Computed values

## CaSmHf3N5 (space group P63mc, hexagonal)
DFT (r2SCAN) results
density: 10.17 g/cm³
energy above competing phases: 68 meV/atom
states at Fermi level: 0.20 per eV per atom

## Ba3SrRu2O9 (space group P63/mmc, hexagonal)
DFT (r2SCAN) results
density: 5.98 g/cm³
energy above competing phases: -37 meV/atom
cohesive energy: 5.37 eV/atom

## LuBi (space group P63/mmc)
r²SCAN+rVV10 results
density: 10.63 g/cm³
energy above competing phases: 20 meV/atom
cohesive energy: 4.48 eV/atom
states at Fermi level: 0.12 per eV per atom

## Ni8Cr2O11 (space group P-1, triclinic)
r²SCAN+U results
density: 6.24 g/cm³
energy above competing phases: 28 meV/atom

## Pb3Ru3O10 (space group Imm2, orthorhombic)
DFT (r2SCAN) results
density: 8.75 g/cm³
energy above competing phases: -4 meV/atom
cohesive energy: 4.73 eV/atom
states at Fermi level: 0.26 per eV per atom

## Bi2Se3 (space group C2/m, monoclinic)
r²SCAN+rVV10 results
density: 7.31 g/cm³
energy above competing phases: 33 meV/atom
cohesive energy: 3.05 eV/atom
expt.: Bi2Se3 (R-3m): density 7.51 g/cm³ (298 K), cohesive energy 2.62 eV per atom (heats of formation)

## Zn20Si20AsN39 (space group P1)
DFT (r2SCAN) results
density: 4.92 g/cm³
energy above competing phases: 46 meV/atom
cohesive energy: 4.82 eV/atom

## TiRh4SnBi2 (space group I4/mmm, tetragonal)
DFT (r2SCAN) results
density: 11.56 g/cm³
energy above competing phases: 216 meV/atom
cohesive energy: 4.61 eV/atom
states at Fermi level: 0.53 per eV per atom

## La2Pt2O7 (space group Fd-3m, cubic)
DFT (r2SCAN) results
density: 8.85 g/cm³
cohesive energy: 5.66 eV/atom

## KW7Si6N18 (space group C2/m, monoclinic)
DFT (r2SCAN) results
density: 7.79 g/cm³
energy above competing phases: 12 meV/atom
cohesive energy: 6.25 eV/atom
states at Fermi level: 0.13 per eV per atom

## Sr2AuReO6 (space group P21/c)
DFT (r2SCAN) results
density: 6.71 g/cm³
energy above competing phases: 107 meV/atom
cohesive energy: 5.30 eV/atom

## Na22Ge8Se7 (space group P-3, trigonal)
DFT (r2SCAN) results
density: 2.81 g/cm³
energy above competing phases: 48 meV/atom
cohesive energy: 2.73 eV/atom

## LaNb3O9 (space group P212121, orthorhombic)
DFT (r2SCAN) results
density: 5.88 g/cm³
energy above competing phases: -1 meV/atom
cohesive energy: 6.89 eV/atom

## Rb2CdBr2F2 (space group I4/mmm, tetragonal)
r²SCAN+rVV10 results
density: 4.62 g/cm³
energy above competing phases: -9 meV/atom
cohesive energy: 3.34 eV/atom

## Th7ZrN8H8 (space group F-43m, cubic)
DFT (r2SCAN) results
density: 9.02 g/cm³
energy above competing phases: 32 meV/atom
cohesive energy: 5.76 eV/atom

## Sc2SiO5 (space group Pnnm, orthorhombic)
DFT (r2SCAN) results
density: 3.02 g/cm³
energy above competing phases: 47 meV/atom
cohesive energy: 6.89 eV/atom
expt.: Sc2SiO5 (C2/c): density 3.49 g/cm³